We ran DFT-r2SCAN on an O vacancy near the interface of amorphous Al2O3 on amorphous InGaZn4O7 (6.4 Å into the amorphous InGaZn4O7 from interface 1) (remark: one site in one model; a metastable level in HSE06; the glass itself may hold the carrier; the same calculation in HSE06 missed its lab check) and found that its (+1/0) charge transition level above the a-InGaZn4O7 VBM is 0.97 eV.